GaN, Ge-vacancy pair (Ge_{Ga}–V_{Ga}), charge 0, spin 1, about C1 symmetry, nucleus: Ga with 4 N at 1.92 to 1.95 Å, 1.92 Å from the atom with the most spin, the higher in isotropic coupling's size of 2 such by HSE06 → ⁶⁹Ga quadrupole coupling constant 10.8 MHz, quadrupolar asymmetry parameter ηQ 0.59, spin density integrated over the atom's Voronoi cell -0.004 electrons, integrated s spin density inside the atomic PAW sphere -0.006 electrons, integrated p spin density inside the atomic PAW sphere -0.010 electrons, Nd↑ − Nd↓ in the atom's PAW sphere 0.010 electrons
InGaZnO4 (space group P2/m), interstitial N, Ga and Zn ordered in rows, charge +1, spin 1, about Cs symmetry, nucleus: Ga with 5 O at 1.87 to 2.11 Å, 2.59 Å from the atom with the most spin by DD-PBE0 on HSE06 geometries (remark: this charge is never the stable one) → ⁶⁹Ga quadrupole coupling constant 13.4 MHz, spin density integrated over the atom's Voronoi cell 0.008 electrons